Computed values

4H-carborundum, H(i)–As(Si) center, 4H polytype, charge 0, Cs symmetry, local vibrational mode: the 3rd highest of 3; r²SCAN; change in harmonic wavenumber upon deuteration at the defect's H site: -374.3 cm^-1; H/D wavenumber ratio in the harmonic approximation on deuteration of the defect: 1.352